DFT results

α-tungstic oxide in P4/nmm, tetragonal by PBEsol => formation energy -2.20 eV atom⁻¹ [experimental value: WO3 (P21/c): formation enthalpy = -201.45 kcal/mol (298 K, yellow form)]
FrRhF$_6$ in R$\bar{3}$, rhombohedral by PBEsol => formation energy -1.88 eV atom⁻¹